Crystal; Space group; Theory; E_f [eV per atom]
Na3Si2NH4F20; P1, triclinic; DFT-r2SCAN; -2.31